We ran r2SCAN meta-GGA on 10H-ZnS in P63mc (-1% uniaxial strain along [11-20]) and found that its hole mass (harmonic mean over directions) is 0.507 m_e. Experimentally, unstrained ZnS (phase not stated) has a hole mass of 0.58 m_e (300 K, zincblende and wurtzite not distinguished).